| Compound | Case | Functional | Remark | Ge 3d5/2 XPS peak shift in binding energy, referenced to Ge with 4 bonded H neighbours in GeH₄ vapour [eV] |
|---|---|---|---|---|
| bare monoclinic HfO2(001) | Ge atom (in GeH3; bonded to 3 H, and to O of the surface) of reacted GeH4 (split into GeH3 (on O) and H (on Hf)), coverage 0.95 per nm² | PBEsol ΔSCF on r²SCAN+rVV10 geometries | not checked against measurements; the surface is metastable, as it has a lower form; a 3p hole stands in for the 3d one; other products may be lower | -0.28 |